bare (100) face of TiN, reaction RuO4 → RuO3* + O* at a full inhibitor layer of thiophene (bound by thiophene → C4H3S* + ½ H2; 3.9 per nm²), less one molecule per cell,, lateral cell area 1.78 nm², under 10 Pa of gas by transition-state theory on optB88-vdW//r²SCAN+rVV10 (remark: not checked against measurements; an unconfirmed saddle; other bonds change too; with estimated vibrations) => log10 of the reverse rate constant in s⁻¹ (250 °C) 6.8
bare Mo(110) surface, reaction SiH3(NiPr2) → SiH2(NiPr2)* + H* (SiH3(NiPr2) = (diisopropylamino)silane) at a full inhibitor layer of aniline (bound by aniline → C6H6N* + ½ H2; 2.6 per nm²), lateral cell area 1.54 nm², under 10 Pa of gas by transition-state theory on rev-vdW-DF2//r²SCAN+rVV10 (remark: not checked against measurements; a product has no bond to the surface, and might desorb; other bonds change too; with estimated vibrations) => log10 of the reverse rate constant in s⁻¹ (250 °C) -5.7
bare W(110) surface, reaction HfCp2Cl2 → HfC10H8Cl* + H* + H* + Cl* (in which further bonds part too; HfCp2Cl2 = dichlorobis(cyclopentadienyl)hafnium), lateral cell area 1.13 nm², under 10 Pa of gas by transition-state theory on rev-vdW-DF2//r²SCAN+rVV10 (remark: this method missed its lab check on sticking probabilities; other bonds change too; the saddle covers only part of the step; the saddle may be that of another motion; with estimated vibrations) => log10 of the reverse rate constant in s⁻¹ (250 °C) -20.2, log10 of the reaction probability per collision (250 °C) 0.0
bare Ru(0001) surface, reaction HfI4 → HfI3* + I* at a full inhibitor layer of aniline (bound by aniline → C6H6N* + ½ H2; 1.9 per nm²), lateral cell area 1.57 nm², under 10 Pa of gas by transition-state theory on rev-vdW-DF2//r²SCAN+rVV10 (remark: not checked against measurements; an unconfirmed saddle; the inhibitors move aside, over an unknown barrier; with estimated vibrations) => log10 of the reverse rate constant in s⁻¹ (250 °C) 11.9, log10 of the reaction probability per collision (250 °C) 0.0
bare Cu(111), reaction Co(CO)3(NO) → Co(CO)2(NO)* + CO*, 0.88 nm² cell, gas at 10 Pa by transition-state theory on rev-vdW-DF2//r²SCAN+rVV10 (remark: this method missed its lab check on sticking probabilities) => log10 of the reverse rate constant in s⁻¹ (250 °C) 5.7, log10 of the forward rate per site in s⁻¹, ignoring the reverse reaction (250 °C) 3.4
a-Si$_3$N$_4$ surface bearing 4.3 NH$_2$ groups and 4.3 NH groups per nm², reaction N-H* + Zr(NMe2)4 → N-Zr(NMe2)3* + HNMe2 (Zr(NMe2)4 = tetrakis(dimethylamido)zirconium), lateral cell area 1.16 nm², under 10 Pa of gas by transition-state theory on HSE06-D3(BJ)//r²SCAN+rVV10 (remark: r2SCAN+rVV10 missed its lab check on sticking probabilities; crowded by its periodic images; includes a surface proton's move; its edge-sharing tetrahedra may be unusually reactive; one patch of a glass that a learned potential made; the slab has a lower form) => log10 of the reverse rate constant in s⁻¹ (250 °C) 12.5
a-SiO$_2$ slab with 4.1 surface OH per nm², reaction O-H* + GeCl4 → O-GeCl3* + HCl, lateral cell area 1.45 nm², under 10 Pa of gas by transition-state theory on rev-vdW-DF2//r²SCAN+rVV10 (remark: this method missed its lab check on sticking probabilities; a higher saddle may lie on the way; one patch of a glass that a learned potential made; the slab has a lower form) => log10 of the reverse rate constant in s⁻¹ (250 °C) 6.1, log10 of the reaction probability per collision (250 °C) -9.0
a-HfO$_2$ slab with 6.7 surface OH per nm², reaction O-H* + HfCp(NMe2)3 → O-Hf(C5H5)(NMe2)2* + HNMe2 (HfCp(NMe2)3 = (cyclopentadienyl)tris(dimethylamido)hafnium) at a full inhibitor layer of aniline (bound by aniline + OH* → C6H6N* + H2O; 4.2 per nm²), lateral cell area 1.19 nm², under 10 Pa of gas by transition-state theory on rev-vdW-DF2//r²SCAN+rVV10 (remark: not checked against measurements; a spectator ligand has slipped on or left its metal; a surface atom is drawn up, over an unknown barrier; an unconfirmed saddle; one patch of a glass that a learned potential made; with estimated vibrations) => log10 of the reverse rate constant in s⁻¹ (250 °C) 9.0